Simulation summary

- the reaction Ru(dmbd)(CO)3* → Ru(CH3C(CH2)C(CH2)CH2)(CO)3* + H* on Ru(10-15) precovered with 5.9 CO per nm², 1.69 nm² cell, dmbd: 2,3-dimethylbutadiene: optB88-vdW//rev-vdW-DF2 (remark: the same calculation in rev-vdW-DF2 missed its lab check on clean surfaces' barriers; any barrier to entering the layer is left out) energy of the activated complex relative to the reactant in the gas phase -3.87 eV